DFT results

## monoclinic zirconia, defect pair of a Nb dopant on a Zr site and a Ga dopant on a Zr site, charge +1, spin 1/2, about C1 symmetry, nucleus: O with 1 Ga at 1.91 Å and 2 Zr at 2.04 to 2.15 Å, 2.74 Å from the atom with the most spin
HSE06 results
remark: a lower, rearranged state exists
smallest-magnitude principal value of the ¹⁷O hyperfine tensor: -0.09 MHz
principal component of A(¹⁷O) with the second-largest magnitude: 0.10 MHz
oxygen-17 hyperfine interaction tensor eigenvalue farthest from zero: -11.8 MHz
core-polarisation term of the isotropic ¹⁷O HFCC: 2.98 MHz

## monoclinic hafnium oxide, defect pair of an O vacancy and a Sr dopant on a Hf site, charge -1, spin 1/2, on the O site with 3 Hf at a mean 2.08 Å, about C1 symmetry, nucleus: O with 3 Hf at 2.05 to 2.16 Å, 3.72 Å from the atom with the most spin
HSE06 results
smallest-magnitude principal value of the ¹⁷O hyperfine tensor: -8.07 MHz
principal component of A(¹⁷O) with the second-largest magnitude: -8.46 MHz
oxygen-17 hyperfine interaction tensor eigenvalue farthest from zero: -13.0 MHz
core-polarisation term of the isotropic ¹⁷O HFCC: 0.79 MHz

## α-alumina (R3̄c), defect pair of a Zr dopant on an Al site and an Y dopant on an Al site, charge -1, spin 1, about C1 symmetry, nucleus: O with 3 Al at 1.82 to 2.06 Å and 1 Y at 2.23 Å, 3.34 Å from the atom with the most spin
HSE06 results
smallest-magnitude principal value of the ¹⁷O hyperfine tensor: -3.09 MHz
principal component of A(¹⁷O) with the second-largest magnitude: -3.32 MHz
oxygen-17 hyperfine interaction tensor eigenvalue farthest from zero: -7.54 MHz
core-polarisation term of the isotropic ¹⁷O HFCC: 0.85 MHz

## alpha-quartz SiO2 (P3221), C on O's site next to Zr on Si's site, charge +1, spin 1/2, about C1 symmetry, nucleus: O with 1 C at 1.35 Å and 1 Si at 1.65 Å, 1.35 Å from the atom with the most spin
HSE06 results
remark: a lower, rearranged state exists
smallest-magnitude principal value of the ¹⁷O hyperfine tensor: 6.51 MHz
principal component of A(¹⁷O) with the second-largest magnitude: 8.75 MHz
oxygen-17 hyperfine interaction tensor eigenvalue farthest from zero: -62.1 MHz
core-polarisation term of the isotropic ¹⁷O HFCC: 18.2 MHz